Simulation summary

Ag3CuF6 (P21/c) was studied in DFT-r2SCAN, where its density of states effective mass for electrons equals 11 m0, its effective conduction band density of states (300 K) equals 9.2e+20 cm⁻³, its gap to the next-higher conduction band in the same spin channel equals 0.00 eV, its mh* equals 14 m0, its density-of-states mass md* for holes equals 13 m0 and its NV (300 K) equals 1.2e+21 cm⁻³. Within r2SCAN+rVV10, BrH2I3Pu2 (P3m1) is found to have an EFG tensor eigenvalue Vzz for Br of 3.66 ×10²¹ V/m², an asymmetry parameter of the electric field gradient at Br of 0.17, a Br NQCC (absolute value) of 27.3 MHz and a Br NQR frequency ν_NQR (highest line) of 13.7 MHz. AgSrZn (P-6m2) was studied in DFT-r2SCAN, where its number of 4d electrons per silver atom in filled states equals 9.9, its silver 4d band centre (filled states only, Fermi level at zero) equals -5.11 eV, its number of 3d electrons per zinc atom in filled states equals 10 and its zinc 3d band centre (filled states only, Fermi level at zero) equals -7.49 eV. Within r2SCAN shifted to the HSE06 gap + spin-orbit coupling, tetragonal barium bismuth titanate is found to have a n(0) of 2.51, an ion-clamped dielectric constant of 6.32, a 589 nm refractive index of 2.64, a Δn(λ → ∞) of 0.055, a birefringence at 589 nm of 0.069 and a constringence of 16. AuSnY2 (Amm2) was studied in DFT-r2SCAN, where its real part of the dielectric constant at a wavelength of 633 nm equals 0.13 and its optical dielectric constant (imaginary part, 633 nm) equals 19. FrKTe5 (Cm) was studied in r2SCAN+rVV10, where its hole mass along the b-axis equals 0.23 m0, its mh* (10° from c*) equals 0.49 m0 and its valence-band hole effective mass at an angle of 10° to a equals 0.94 m0. Within DFT-r2SCAN, AlCu4GaScTi (P4/mmm) is found to have an EFG tensor eigenvalue Vzz for Ga of 1.06 ×10²¹ V/m², an asymmetry parameter of the electric field gradient at Ga of 0.00, a Ga NQCC (absolute value) of 4.36 MHz, a Ga NQR frequency ν_NQR (highest line) of 2.18 MHz, an EFG tensor eigenvalue Vzz for Al of -0.07 ×10²¹ V/m² and an asymmetry parameter of the electric field gradient at Al of 0.00. Within DFT-r2SCAN, Ge2La2Ru (C2/m) is found to have a ruthenium site moment of -0.04 Bohr magnetons. AlBiS2 (C2/c) was studied in DFT-r2SCAN, where its shear modulus of elasticity equals 26.9 GPa, its E-modulus equals 72.2 GPa, its Poisson's ratio σ equals 0.34, its ρ equals 5.66 g/cm^3, its bulk modulus equals 75.6 GPa and its universal anisotropic index equals 8.2. Within r2SCAN shifted to the HSE06 gap, AlGaO4Zn (Imma) is found to have a direct absorption onset at α = 1 μm⁻¹ of 5.22 eV, a calculated absorption onset relative to the band gap of 0.11 eV, a direct absorption onset at α = 10 μm⁻¹ of 5.88 eV, an absorption coefficient at 589 nm from direct transitions of 0.00 per μm and an ideal solar cell efficiency for a 0.5 μm thick absorber with direct absorption only of 0.0 %. AlSn3Sr2Zn4 (P-4m2) was studied in DFT-r2SCAN, where its interband contribution to ε2 at 3 eV equals 21 and its interband contribution to ε2 at 5 eV equals 4.9. As2InPd7 (I4/mmm) was studied in DFT-r2SCAN, where its bulk resistivity times mean free path along the axis where the product is largest equals 17.7 ×10⁻¹⁶ Ω m².